Compound  Symmetry  Method  Result
C4H3BrO4  P-1  HSE  calculated minimum direct energy gap 3.87 eV; calculated E_g (with SOC) 3.82 eV
Au3Eu  Cmcm  r²SCAN  average atomic basin volume of europium from Bader analysis 19.0 Å³; average atomic basin volume of gold from Bader analysis 23.0 Å³
AsF6ISe6  P2/c  HSE  calculated minimum direct energy gap 2.37 eV; calculated E_g (with SOC) 2.29 eV; calculated direct band gap with SOC 2.36 eV
Cl6K2RbY  R3  HSE  calculated band gap E_g 6.79 eV